Calculated properties

* (001) NiAl2 surface (Immm), film 8.0 angstroms in thickness: LDA E_vac − E_F 4.12 eV
* (100) CaPd2Si2 surface (I4/mmm), film 6.2 angstroms in thickness: LDA E_vac − E_F 3.97 eV